First-principles data

Calculations on a nanosheet of Hf4S3Te3Se2 with PBEsol yield a work function of 5.0 eV. With PBEsol, we obtain for a nanosheet of Hf2MoTiS8 a work function of 5.8 eV. Calculations on a sheet of SnWS2Se2 with LDA yield a work function of 5.5 eV. With HSEsol, we obtain for a nanosheet of Pt2SeTe (remark: doubtful) a work function of 4.5 eV. With PBEsol, we obtain for a sheet of NbOSe (remark: doubtful) a work function of 5.3 eV. With LDA, we obtain for a nanosheet of Ti4S4Te3Se (biaxial in-plane strain ε = +1.2%) a work function of 5.0 eV. With LDA, we obtain for a nanosheet of CoNiO4 a work function of 8.0 eV. Calculations on a nanosheet of Pt3Te2 (biaxial in-plane strain ε = +2%) with PBE yield a work function of 4.1 eV.